First-principles data

monoclinic CsSbCl4 (C2/m) by DD-r²SCANH with spin-orbit coupling -> calculated band gap 5.3 eV
SrMg2Bi2 (P-3m1), interstitial H by the study of a defect in HSE06 (with r²SCAN's lattice and size correction) -> donor level below the CBM (HSE06) 0.81 eV, defect acceptor ionization energy EA − EV calculated with HSE06 0.26 eV, ionisation energy of the defect's deepest level with respect to the nearer band edge (HSE06) 0.26 eV, HSE06 ΔE_form(H_i, q = +1) at the top of the valence band with the chemical potential taken from H2 gas 1.49 eV